* CdSe$_{6}$Zn$_{5}$ (space group P3m1): SOGGA (remark: doubtful: it includes the strain energy of another functional's geometry) ΔE$_{f}$ -0.6 eV per atom
* CHfNbSb (space group P6$_{3}$mc): DFT-r2SCAN ΔE$_{f}$ -0.7 eV per atom
* Cl$_{6}$GeRbSc (space group P312): PET-OMat-S (machine-learned potential) ΔE$_{f}$ -1.9 eV per atom
* Se$_{3}$TeVW (space group P3m1): r2SCAN+D3(BJ) ΔE$_{f}$ -0.6 eV per atom
* HfS$_{8}$V$_{2}$W (space group Pmm2): DFT-r2SCAN (remark: doubtful: it includes the strain energy of another functional's geometry) ΔE$_{f}$ -1.1 eV per atom
* C$_{4}$CuN$_{3}$ (space group Ima2): DFT (LDA) (remark: doubtful: it includes the strain energy of another functional's geometry) ΔE$_{f}$ 0.4 eV per atom
* AlBa$_{2}$Ga$_{5}$Mg$_{2}$ (space group C222): DFT-HSE06 ΔE$_{f}$ -0.4 eV per atom
* AgGaMn$_{2}$Te$_{4}$ (space group I$\bar{4}$2m): DFT-HSE06 (remark: not the ground state) ΔE$_{f}$ -0.6 eV per atom
* Ca4Au4AsP3 (space group Imm2): DFT-PBEsol ΔE$_{f}$ -0.9 eV per atom
* AuGeYZn$_{2}$ (space group I4mm): DFT-PBEsol ΔE$_{f}$ -0.6 eV per atom
* AlOY$_{3}$ (space group Pm$\bar{3}$m): DFT-r2SCAN ΔE$_{f}$ -1.5 eV per atom
* Bi$_{4}$Cd$_{2}$PbSn (space group I$\bar{4}$): SCAN (remark: doubtful: it includes the strain energy of another functional's geometry) ΔE$_{f}$ 0.1 eV per atom
* ScSe (scandium monoselenide) (space group P6$_{3}$/mmc): DFT-HSE06 (remark: doubtful: it includes the strain energy of another functional's geometry) ΔE$_{f}$ -1.8 eV per atom
* K4ICl7 (space group P1): DFT-r2SCAN ΔE$_{f}$ -1.5 eV per atom
* Co$_{4}$LaPd (space group Cmmm): MACE-MPA-0 (machine-learned potential) ΔE$_{f}$ -0.2 eV per atom
* Rb2TiBr4Cl2 (space group I4/mmm): MS1 ΔE$_{f}$ -1.8 eV per atom